First-principles data

At the r²SCAN+SOC level, CaPt2AlGe (P4/nmm) shows a formation energy from the elements of -0.97 eV/atom. At the vdW-DF3-opt2 level, La4AgAl (P4/mmm) (remark: doubtful: it includes the strain energy of another functional's geometry) shows a formation energy from the elements of -0.19 eV/atom. As measured, PdTe (P63/mmc) has a formation enthalpy of -39 kJ/mol (298 K). At the HSE06 level, kotulskite (PdTe) (P63/mmc) (remark: doubtful: it includes the strain energy of another functional's geometry) shows a formation energy from the elements of -0.47 eV/atom. At the LDA level, MgCd3Se2Te2 (Cm) (remark: doubtful: it includes the strain energy of another functional's geometry) shows a formation energy from the elements of -0.58 eV/atom. According to PBEsol, ZnCdSn2As4 (I-4) has a formation energy from the elements of -0.12 eV/atom. At the PBEsol level, TlGaS2 (I222) shows a formation energy from the elements of -0.34 eV/atom. At the rMS-RPBEl level, Ta3V3Rh2 (R32) (remark: doubtful: it includes the strain energy of another functional's geometry) shows a formation energy from the elements of -0.35 eV/atom. At the TPSS level, Cs2Rb3CuSb2 (R3m) (remark: doubtful: it includes the strain energy of another functional's geometry) shows a formation energy from the elements of -0.34 eV/atom. At the MACE-MPA-0 (machine-learned potential) level, Ba3PdO4 (I4/mmm) shows a formation energy from the elements of -2.09 eV/atom. According to PBEsol, RaPtCl6 (R-3m) has a formation energy from the elements of -1.29 eV/atom. According to PBEsol+D3(BJ), BaBi2F12 (P-1) (remark: doubtful: it includes the strain energy of another functional's geometry) has a formation energy from the elements of -2.29 eV/atom. According to PET-MAD-S 1.6 (machine-learned potential), In4GaAs2Sb3 (I-4m2) has a formation energy from the elements of -0.26 eV/atom. At the MACE-MPA-0 (machine-learned potential) level, Rb2HgO2 (I4/mmm) shows a formation energy from the elements of -1.14 eV/atom. At the SevenNet-0 (machine-learned potential) level, PdPt6 (C2/m) shows a formation energy from the elements of -0.01 eV/atom. At the HSE06 level, Ni2As (Fm-3m) (remark: doubtful: it includes the strain energy of another functional's geometry) shows a formation energy from the elements of -0.21 eV/atom. According to PBEsol, HfV2WN2 (P4mm) has a formation energy from the elements of -0.87 eV/atom. Experimentally, InP (F-43m) has a formation enthalpy of -0.477 eV/atom. At the r²SCAN+SOC level, zinc-blende InP (F-43m) (remark: doubtful: it includes the strain energy of another functional's geometry) shows a formation energy from the elements of -0.38 eV/atom. According to SevenNet-l3i5 (machine-learned potential), Lu2TaNbO8 (C2) has a formation energy from the elements of -3.20 eV/atom. According to PET-MAD-S 1.6 (machine-learned potential), MgLaCuAsP (Cm) has a formation energy from the elements of -1.03 eV/atom. According to r²SCAN, W4Mo4Cr (Fmmm) has a formation energy from the elements of 0.07 eV/atom. At the LDA level, Zr3MoRu2Si3 (Amm2) (remark: doubtful: it includes the strain energy of another functional's geometry) shows a formation energy from the elements of -0.90 eV/atom. According to MS-PBEl, Ti2VGe6 (C222) (remark: doubtful: it includes the strain energy of another functional's geometry) has a formation energy from the elements of -0.42 eV/atom. According to r²SCAN+D3(BJ), ZrSOI2 (P-1) has a formation energy from the elements of -1.55 eV/atom. According to PET-OMAD-S (machine-learned potential), Nb2Ir2In (P4/mbm) has a formation energy from the elements of -0.39 eV/atom. At the WC level, Cs2K2CdAs2 (R-3m) shows a formation energy from the elements of -0.51 eV/atom. According to TM, LaAu2GaSi (P4/nmm) (remark: doubtful: it includes the strain energy of another functional's geometry) has a formation energy from the elements of -0.71 eV/atom. According to LDA, CoRe2O8 (P-3m1) (remark: doubtful: it includes the strain energy of another functional's geometry) has a formation energy from the elements of -1.72 eV/atom. At the PET-OMAD-S+D3(BJ) (machine-learned potential) level, AlGaN2 (P3m1) shows a formation energy from the elements of -1.11 eV/atom. Experimentally, GeS (Pnma) has a formation enthalpy of -69 kJ/mol (298 K). According to PET-OMAD-S (machine-learned potential), GeS (R3m) has a formation energy from the elements of -0.29 eV/atom. At the MS-PBEl level, LaY2In6 (P6/mmm) (remark: doubtful: it includes the strain energy of another functional's geometry) shows a formation energy from the elements of -0.55 eV/atom. At the r²SCAN+D3(BJ) level, a sheet of Hf4NbS10 (C2/m) (1 layer) shows a formation energy from the elements of -1.65 eV/atom. According to r²SCAN, Ba3HfZr2P6 (C2/m) has a formation energy from the elements of -1.35 eV/atom.